Crystal; Case; Theory; Remark; Intrinsic activation energy of the surface step, from the adsorbed reactant [eV]; Transition-state energy relative to that on the clean surface, both referenced to the gas phase [eV]
CH* → C* + H* on O-precovered Mo(110) (10.7 O atoms/nm²); in-plane cell area 1.12 nm²; r²SCAN+rVV10//rev-vdW-DF2; "the same calculation in rev-vdW-DF2 missed its lab check on clean surfaces' barriers; the layer has a lower arrangement that the search missed; the layer rearranges into a higher form than its reference, and a lower one may exist"; 1.02; 0.35